Within r2SCAN meta-GGA, V_O in a monoclinic-HfO₂(001) stack between Ti₃AlC(001) electrodes (interface 1, m-HfO₂ side, 4.1 Å from the electrode's surface plane, site bonded to 4 Hf, 7.5×10¹³ /cm²) (remark: one site in one model; only its sign was checked against measurements) is found to have an electron barrier shift (positive for an increase in effective work function) of 0.02 eV. Within LAK, interstitial hydrogen in an amorphous HfO₂–amorphous SiO₂ dielectric stack between TiN(001) electrodes, O-rich by 1.7 atoms per nm² (4.0 Å from the electrode's outer plane at interface 1 (with the amorphous HfO2), in the amorphous HfO2, 8.6×10¹³ per cm²) (remark: one site in one model; includes a wider rearrangement of the stack; another form of the defect shifts it differently; only its sign was checked against measurements) is found to have an electron barrier shift (positive for an increase in effective work function) of 0.00 eV. the Hf site occupied by Nb in a stack of amorphous HfO₂ between two TiN(001) contacts (2.1 Å from the outermost atomic plane of the electrode at interface 1, coordinated by 1 N and 5 O, 8.6×10¹³ cm⁻²) was studied in LAK (remark: one site in one model; only its sign was checked against measurements), where its electron barrier shift (positive for an increase in effective work function) equals 0.13 eV.